P-type transport in F2 In1 (C2/c) was studied in r2SCAN + spin-orbit coupling, where its S at carrier concentration 1e+18 cm⁻³ and T = 900 K equals 688 uV/K, its S at carrier concentration 1e+19 cm⁻³ and T = 900 K equals 491 uV/K, its S at carrier concentration 1e+20 cm⁻³ and T = 900 K equals 294 uV/K and its S at carrier concentration 1e+21 cm⁻³ and T = 900 K equals 107 uV/K. Within r2SCAN + spin-orbit coupling, electrons in Ga3AlN4 (Cm) is found to have a S at carrier concentration 1e+18 cm⁻³ and T = 900 K of -446 uV/K, a S at carrier concentration 1e+19 cm⁻³ and T = 900 K of -253 uV/K and a S at carrier concentration 1e+20 cm⁻³ and T = 900 K of -95 uV/K.